Compound	Functional	Remark	Result
F-43m InP(110) on C2/m Ga2O3(100), fit 2	r2SCAN+rVV10	-	work of separation W_sep 0.431 J/m2; shortest interatomic distance across the interface 2.32 Å; dipole-induced potential shift at the interface -0.296 eV
RuAl(110)–TiN(001) interface	r2SCAN+rVV10	-	work of separation W_sep 2.92 J/m2; interfacial work of adhesion (bounded above by 2γ of the metal) 2.92 J/m2; wetting angle θ 85.4 °; vertical distance across the interface 2.02 Å
Fe(110)–Y₂O₃(110) interface	r2SCAN+rVV10	this method failed a lab check: a work of adhesion's change between two substrates	work of separation W_sep 1.64 J/m2; interfacial work of adhesion (bounded above by 2γ of the metal) 1.64 J/m2; wetting angle θ 115 °
InAs(100) with a MoO₃(100) overlayer	r2SCAN+rVV10	-	work of separation W_sep 0.404 J/m2; shortest interatomic distance across the interface 2.26 Å; dipole-induced potential shift at the interface 2.04 eV